Computed values

4H-SiC(0001) surface with each topmost Si atom terminated by one OH group, band of the Mo-O stretch of O bonded to Mo (mixed with the bend of OH bonded to Si; one mode per cell) at the reacting site after the step O-H* + MoO2Cl2 → O-MoO2Cl* + HCl, 1.0 nm² supercell
functional: rev-vdW-DF2
remark: not checked against measurements; an idealized termination; the product may have lower forms
out-of-plane IR intensity per cell: 120 km/mol

β-Si3N4(0001) functionalized with NH2 at 6.0/nm² and NH at 6.0/nm², band of the bend of NH bonded to two Si (the higher in wavenumber of 2 such; one mode per cell) at the reacting site before the step N-MoF5* + N2H4 → N-MoF4(NHNH2)* + HF (earlier: MoF6 binds at N-H and loses F as HF; one surface proton had also moved), 1.5 nm² supercell
functional: r²SCAN+rVV10
remark: not checked against measurements
out-of-plane IR intensity per cell: 4.7 km/mol

Ge(100)-(2×1) surface made up of H–Ge–Ge–OH dimers with all OH groups on one side of the row, band of the O-H stretch of OH bonded to Ge (one mode per cell) at the reacting site after the step O-H* + HfCl4 → O-HfCl3* + HCl, 1.3 nm² supercell
functional: r²SCAN+rVV10
remark: not checked against measurements; the product may have lower forms
out-of-plane IR intensity per cell: 20 km/mol

α-cristobalite SiO2(101) with 4.9 single silanols per nm², band of the O-H stretch of OH bonded to Si (one mode per cell) at the reacting site after the step O-H* + MoCl5 → O-MoCl4* + HCl, 1.6 nm² cell
functional: rev-vdW-DF2
remark: not checked against measurements; the product may have lower forms
out-of-plane IR intensity per cell: 7.3 km/mol

amorphous InGaZnO4 surface carrying 6.9 × 10¹⁴ OH/cm², band of the O-H stretch of OH bonded to Ga (one mode per cell) at the reacting site before the step O-H* + SiMe3(NMe2) → O-SiMe3* + HNMe2, 1.2 nm² supercell
functional: r²SCAN+rVV10
remark: not checked against measurements; one small patch, and a learned potential made the glass
out-of-plane IR intensity per cell: 8.3 km/mol

bare GaN(10-10), band of the Hf-Cl stretch of Cl bonded to Hf (one mode per cell) at the reacting site after the step HfCl4 → HfCl3* + Cl*, 1.0 nm² cell
functional: r²SCAN+rVV10
remark: not checked against measurements; the product may have lower forms; less sure, as it couples to atoms that were held
out-of-plane IR intensity per cell: 24 km/mol

Mo(110), with half a layer of O in threefold hollows (2×1), band of the rock of CH3 bonded to N (mixed with the antisymmetric N-C stretch of CH3 bonded to N; the 3rd highest in wavenumber of 4 such; 2 modes per cell) at the reacting site after the step SiMe3(NMe2) → SiMe3* + NMe2*, 1.1 nm² cell
functional: PBEsol
remark: not checked against measurements; the product may have lower forms
out-of-plane IR intensity per cell: 0.0 km/mol

hydroxylated (0001) surface of α-Al2O3 at a bridging OH coverage of 15.3 nm⁻², band of the C-H stretch of CH2 bonded to two C (the higher in wavenumber of 2 such; one mode per cell) at the reacting site after the step Ru(chd)(CO)3 → Ru(chd)(CO)2* + CO (chd = 1,3-cyclohexadiene), 1.4 nm² supercell
functional: rev-vdW-DF2
remark: not checked against measurements; the product may have lower forms
out-of-plane IR intensity per cell: 1.6 km/mol

otherwise H-terminated Si(110), band of the symmetric B-H stretch of BH2 bonded to two Ge (one mode per cell) at the reacting site after the step B2H6(g) → BH3* + BH3(g) (at two bonded surface atoms (bare Ge and bare Ge)), 1.3 nm² supercell
functional: r²SCAN+rVV10
remark: not checked against measurements; the product may have lower forms
out-of-plane IR intensity per cell: 19 km/mol

zinc-blende ZnS(110) slab bearing two intact H2S, one SH and one H for every three surface Zn atoms, band of the S-H stretch of hydrogen-bonded SH2 bonded to Zn (the higher in wavenumber of 2 such; one mode per cell) at the reacting site after the step S-H* + SiMe3(NMe2) → S-SiMe3* + HNMe2, 1.2 nm² supercell
functional: PBEsol
remark: not checked against measurements; the product may have lower forms
out-of-plane IR intensity per cell: 0.0 km/mol

bare Ru(0001), band of the antisymmetric Ru-O stretch of O bonded to two Ru (one mode per cell) at the reacting site after the step RuO4 → RuO3* + O*, 1.0 nm² cell
functional: rev-vdW-DF2
remark: not checked against measurements; the product may have lower forms
out-of-plane IR intensity per cell: 0.9 km/mol

(111)-oriented bixbyite In2O3 with a hydroxylated surface (bridging OH: 3.4 nm⁻²), band of the O-H stretch of hydrogen-bonded OH bonded to three In (one mode per cell) at the reacting site after the step O-H* + HfCl4 → O-HfCl3* + HCl, 1.8 nm² supercell
functional: r²SCAN+rVV10
remark: not checked against measurements; the product may have lower forms
out-of-plane IR intensity per cell: 140 km/mol

hydroxylated monoclinic HfO2(-111), with 2.3 terminal OH and 2.3 bridging OH per nm², band of the O-H stretch of hydrogen-bonded OH bonded to two Hf (3 modes per cell) at the reacting site before the step O-H* + TaCl5 → O-TaCl4* + HCl, 1.3 nm² cell
functional: rev-vdW-DF2
remark: not checked against measurements
out-of-plane IR intensity per cell: 110 km/mol

m-ZrO2(-111) surface without adsorbates, band of the antisymmetric C-H stretch of CH3 bonded to Si (6 modes per cell) at the reacting site after the step SiMe3(NMe2) → SiMe3* + NMe2*, 1.3 nm² supercell
functional: PBEsol
remark: not checked against measurements; the product may have lower forms; rough, from few k-points
integrated IR absorption intensity per cell, summed over both in-plane polarisations: 41 km/mol

bare Ir(111), band of the C-C stretch of CH bonded to two C and Ir (mixed with the bend of CH bonded to two C and Ir; the highest in wavenumber of 3 such; one mode per cell) at the reacting site after the step RuCp2 → Ru(C5H5)* + C5H5*, 1.0 nm² cell
functional: rev-vdW-DF2
remark: not checked against measurements; the product may have lower forms
out-of-plane IR intensity per cell: 0.3 km/mol

bare Cu2O(111), band of the Cu-O stretch of O bonded to three Cu and Hf (mixed with the antisymmetric Hf-O stretch of O bonded to three Cu and Hf; the lower in wavenumber of 2 such; one mode per cell) at the reacting site after the step HfCl4 → HfCl3* + Cl*, 1.2 nm² cell
functional: PBEsol
remark: not checked against measurements; another termination may be more stable; the product may have lower forms
out-of-plane IR intensity per cell: 0.0 km/mol